Simulation summary

optB88-vdW predicts that CoCu2O5Si in C2/m (remark: doubtful: it includes the strain energy of another functional's geometry) has an E_f of -1.41 eV atom⁻¹. HSE06 hybrid DFT gives the neutral O interstitial (O_i) in HfInTi2 in P4/mmm (32-atom cell, chemical potentials of the pure elements) (remark: doubtful: it includes the strain energy of another functional's geometry) an energy of formation of -5.36 eV. MS-B86bl predicts that WPd2Au2 in Cm has a reflectance R at λ = 589 nm of 59.88 %, an index of refraction at 589 nm of 4.949, a 589 nm extinction coefficient of 3.735, an index of refraction at 193 nm of 1.346 and a 193 nm extinction coefficient of 1.855. r²SCAN+D4 predicts that Cd substituting for Al in In3AlAsSb3 in Pmm2 (1 in 4) (remark: doubtful: it includes the strain energy of another functional's geometry) has a ΔE_sub of 0.49 eV. r2SCAN meta-GGA predicts that the (100) surface of Ti2Co3Al in Cmmm (4.1 Å film) (remark: doubtful) has a vacuum work function of 4.47 eV. DFT (PBEsol) gives Fe2Ni3Pt4 in Fmm2 a calculated E_gap of 0.00 eV. vdW-DF-cx predicts that a (100) slab of Co4Ni3 in Immm (d_slab = 4.9 Å) has an electronic density of states near the Fermi level (within about 0.2 eV) of 1.341 states/eV per atom, a spin polarization around the Fermi energy of -71.07 % and a max. atomic spin moment ms of 1.841 μ_B. r2SCAN meta-GGA predicts that a (11-20) slab of BaSb2Th in R-3m (d_slab = 9.2 Å) has a surface energy of 0.82 J m⁻². HSE06 hybrid DFT predicts that a (11-20) slab of CdHgO2 in R-3m (d_slab = 7.0 Å) has a VBM depth below vacuum of 6.32 eV. r2SCAN meta-GGA gives a (11-20) slab of Ge3Se3SnTe in R3m (d_slab = 4.0 Å) a CBM depth below vacuum of 3.88 eV. EV93 predicts that Br substituting for Se in a sheet of Zr2VSe6 (1 in 24) has an electronic density of states near the Fermi level (within about 0.4 eV) of 0.406 states/eV per atom, a spin polarization around the Fermi energy of 80.22 % and a max. atomic spin moment ms of 1.395 μ_B. SCAN+rVV10 gives a neutral missing Al atom (v_Al) (site 2 of 2) in AlAs3GaIn in C2 (36-atom cell, chemical potentials of the pure elements) (remark: doubtful: it includes the strain energy of another functional's geometry) an energy of formation of 4.01 eV. HSE06 hybrid DFT gives Y4AlCl5 in C2/m an electronic density of states near the Fermi level (within about 0.2 eV) of 0.191 states/eV per atom. optPBE-vdW gives NO3Y8 in C222 (remark: doubtful: it includes the strain energy of another functional's geometry) a mixing enthalpy with respect to I41/amd Y2O and I41/amd Y2N of -12.10 meV atom⁻¹. GW (G0W0 from PBEsol) gives a neutral Se-on-Te antisite defect (Se_Te) in MgSeTeZn in R3m (calculated in a cell of 28 atoms) a calculated largest Eg near the Fermi energy of 1.357 eV and a calculated energy of the lowest unoccupied state relative to the highest occupied state of 1.357 eV. r²SCAN+SOC gives TaRh4Al5 in P4/mmm (remark: doubtful: it includes the strain energy of another functional's geometry) an E_f of -0.98 eV atom⁻¹.